{"formula": "fcc Ru", "xc": "PBE", "density of states within about 0.4 eV of the Fermi level [states/eV per atom]": 1.082}